Simulation summary

When an O atom (bonded to 3 In; to 4 In without the defect; 2.45 Å from the defect) at an O vacancy holding one H (charge -1; as H on metal; the missing O was bonded to 3 In and 1 Zn; nearest metals In at 2.1 Å, Zn at 2.3 Å, In at 2.5 Å, In at 2.8 Å and Ga at 3.0 Å) in non-crystalline InGaZnO4 is calculated with LAK on r²SCAN geometries (remark: such values missed their lab check; a learned potential made the glass; it may ionize in a larger cell; metals trap two of the electrons, and in HSE06 such forms are almost never as stable as charge +1; includes a lasting rearrangement of the glass), the C_Q(¹⁷O) is 5.69 MHz.